Computed values

compound & space group & system & theory & remark & result \\
\hline
BeHg$_{4}$Te$_{5}$ & I-4 & under biaxial strain of +2.4% in the (001) plane & PBEsol & - & strain energy E$_{s}$ 4.906 meV atom⁻¹; avg. in-plane stress (+ = tension) 1.046 GPa \\
RbBrCl$_{2}$ & R-3m & under biaxial strain of +1% in the (0001) plane & r2SCAN & - & strain energy E$_{s}$ 0.343 meV atom⁻¹; avg. in-plane stress (+ = tension) 0.306 GPa \\
ordered CaHf$_{0.5}$Ti$_{0.5}$O$_{3}$ & I4/m & +1.6% strain applied along the [100] axis & SevenNet-0 (machine-learned potential) & - & strain energy E$_{s}$ 1.827 meV atom⁻¹; stress along the uniaxial loading direction (positive for tension) 2.985 GPa \\
Pd6AuCu & P4/mmm & -2.4% uniaxial strain along [001] & EAM (force field) & - & strain energy E$_{s}$ 1.807 meV atom⁻¹; stress along the uniaxial loading direction (positive for tension) -1.566 GPa \\
SrIr3Ga2 & P6/mmm & +1.12% shear strain between [1-100] and [11-20] & r2SCAN & - & strain energy E$_{s}$ 0.592 meV atom⁻¹; stress in shear 0.938 GPa \\
Bi$_{2}$TeI & R-3m & under biaxial strain of -1.6% in the (0001) plane & r²SCAN+D3(BJ) & - & strain energy E$_{s}$ 3.334 meV atom⁻¹; avg. in-plane stress (+ = tension) -0.879 GPa \\
BaHfAsPO$_{8}$ & Cm & under biaxial strain of +2.4% in the (100) plane & HSE06 & doubtful: two programs disagree under PBEsol & strain energy E$_{s}$ 7.372 meV atom⁻¹ \\
CaSc$_{2}$Pt$_{3}$ & P4/mmm & uniaxial strain ∥ [001]: +3%, transverse dimensions constant & MACE-MPA-0 (machine-learned potential) & - & strain energy E$_{s}$ 7.878 meV atom⁻¹; stress along the uniaxial loading direction (positive for tension) 4.272 GPa \\
TaNb$_{6}$Co$_{6}$ & R-3m & under biaxial strain of -1.5% in the (10-10) plane & SevenNet-l3i5 (machine-learned potential) & - & strain energy E$_{s}$ 5.357 meV atom⁻¹; avg. in-plane stress (+ = tension) -4.026 GPa \\
La$_{6}$Al$_{2}$NO & Fm-3m & under biaxial strain of -3% in the (110) plane & MACE-MPA-0 (machine-learned potential) & - & strain energy E$_{s}$ 18.17 meV atom⁻¹; avg. in-plane stress (+ = tension) -3.900 GPa \\
NiAg$_{8}$ & I4/mmm & sheared by +6.75% between the [001] and [100] axes & EAM (force field) & - & strain energy E$_{s}$ 12.49 meV atom⁻¹; stress in shear 3.558 GPa \\
SnIBr$_{2}$ & C2/m & -3% biaxial (001) strain at constant perpendicular cell length & MACE-MPA-0+D3(BJ) (machine-learned potential) & - & strain energy E$_{s}$ 5.983 meV atom⁻¹; avg. in-plane stress (+ = tension) -0.840 GPa \\